At the HLE16 level, Ag3AuTeSe in R3, no. 146 shows a hole effective mass (harmonic mean over directions) of 1.269 m_0.
According to r2SCAN, Y2NbVO8 in I-4, no. 82 (remark: doubtful) has a hole effective mass (harmonic mean over directions) of 2.779 m_0.
At the AM05 level, LuNbO4 in P2_1/c, no. 14 shows a hole effective mass (harmonic mean over directions) of 0.819 m_0.
At the MS-B86bl level, K2SrMgBi2 in P-4m2 (remark: doubtful) shows a hole effective mass (harmonic mean over directions) of 1.678 m_0.
According to PBEsol, LiGeNO in R3m, no. 160 (remark: doubtful) has a hole effective mass (harmonic mean over directions) of 1.231 m_0.
At the PBEsol level, K2LaBiS4 in P2/m (remark: doubtful) shows a hole effective mass (harmonic mean over directions) of 0.780 m_0.
According to r²SCAN+rVV10, Pb3S2Se in Cmcm, no. 63 has a hole effective mass (harmonic mean over directions) of 0.135 m_0.
At the r2SCAN level, TlK2InCl4 in P2/m, no. 10 (remark: doubtful) shows a hole effective mass (harmonic mean over directions) of 3.031 m_0.
According to LDA, ScAl4Sb5 in I-4 has a hole effective mass (harmonic mean over directions) of 0.458 m_0.
According to rev-vdW-DF2, TlHgFCl2 in P2_1/m, no. 11 (remark: doubtful) has a hole effective mass (harmonic mean over directions) of 1.560 m_0.
At the PBEsol level, Ba3Lu2O6 in I4/mmm, no. 139 shows a hole effective mass (harmonic mean over directions) of 1.698 m_0, an arithmetic mean of the Voigt and Reuss shear moduli of 41.13 GPa, a Young's modulus (Voigt–Reuss–Hill average) of 108.1 GPa, an elastic tensor component C11 of 145.6 GPa and an elastic tensor component C12 of 96.23 GPa.
At the HSE06 level, MnAlSi in Pnma, no. 62 (remark: doubtful) shows a hole effective mass (harmonic mean over directions) of 1.054 m_0.